DFT results

## reaction RuCp2* → Ru(Cp)* + (Cp)* on Ru(10-15)
rev-vdW-DF2 results
remark: this method missed its lab check; DFT didn't follow the whole path
intrinsic activation energy of the surface step, from the adsorbed reactant: 0.09 eV
transition-state energy relative to the gas-phase reactant: -3.34 eV

## dissociation step *Mo(CH₂CHCHCH₂)(CH₂CHCCH₂) → *Mo(CH₂CHCHCH₂) + *CH₂CHCCH₂ on the (110) facet of Mo
RPBE//rev-vdW-DF2 results
remark: the barrier may be far too high, as the path may not begin at the reactant's lowest pose
intrinsic activation energy of the surface step, from the adsorbed reactant: 0.70 eV

## BBB* → B2* + B* on Rh(111)
r²SCAN+rVV10//rev-vdW-DF2 results
remark: the same calculation in rev-vdW-DF2 missed its lab check; the slab's lower magnetic state isn't used
intrinsic activation energy of the surface step, from the adsorbed reactant: 0.62 eV